Calculated properties

zinc-blende InP, Tc_{In} defect, N↑ − N↓ equivalent to 1 μB at q = +1 and 0 μB at q = 0
functional: DFT-HSE06
(+/0) donor level above the valence band: 0.39 eV
(+/0) donor level below the conduction band: 0.95 eV

Tm-doped polar orthorhombic Hf₀.₅Zr₀.₅O₂ (Pca2₁) with Tm on 12.5% of cation sites and charge-compensating vacancies on 3.12% of O sites, zero stress, one Hf₁₄Zr₁₄Tm₄O₆₂ SQS supercell, coherent switching path through the t-phase
functional: HSE06 on r2SCAN+rVV10 geometries
remark: not checked against measurements; the reversed state isn't stable
barrier height to the tetragonal (t) phase: 21.6 meV per formula unit